First-principles data

| formula | space group | case | theory | O off-site displacement Δr [Å] |
|---|---|---|---|---|
| beta-silicon nitride | - | O incorporated on the N sublattice (ON), N position 2c on the triad axis, defect with net charge +1 | r²SCAN | 0.00 |
| diamond (carbon) | - | substitutional O (OC), in the q = +2 charge state | r²SCAN | 0.00 |
| zinc-blende GaAs | F-43m | O on As's site, charge +1 | r²SCAN | 0.49 |
| 3C-silicon carbide | F-43m | O incorporated on the C sublattice (OC), charge state +1, 1 unpaired electron | r²SCAN | 0.00 |